Calculated properties

Within PBE+D3(BJ), ordered Ba₀.₅Sr₀.₅O₁₀ (space group P422) (-1% [110] uniaxial strain) is found to have a volume of 13.5 Å³ per atom. NaGdGa₆ (space group P4/mmm) (-1.5% (110) biaxial strain) was studied in CHGNet 0.3.0 (machine-learned potential), where its volume equals 19.5 Å³ per atom. FePtNi₃ (space group I4mm) (+1% (001) biaxial strain) was studied in DFT-PBE, where its volume equals 12.3 Å³ per atom. Within DFT-PBEsol, ordered Hf₀.₅Ti₀.₅IrSi₂ (space group Pm) is found to have a volume of 14.5 Å³ per atom.